Q: What does r2SCAN meta-GGA give for B2Co5Sc2Sn (P4/mbm)?
A: The distance between the nearest cobalt and boron atoms is 2.06 Å, the distance between the nearest scandium and boron atoms is 2.57 Å and the distance between the nearest cobalt and tin atoms is 2.61 Å.

Task: estimate the r2SCAN meta-GGA result for HoCo6Ge6 (P6/mmm).
Answer: Ge–Ge nearest-neighbor distance 2.41 Å, distance between the nearest cobalt and germanium atoms 2.43 Å and distance between the nearest holmium and germanium atoms 2.68 Å